1. titanium (Ti) (Pm3̄n): optB88-vdW average DOS within approximately ±0.2 eV of the Fermi level 2.481 states/eV per atom, spin polarization around the Fermi energy -9.42 %, largest on-site spin moment 0.211 Bohr magnetons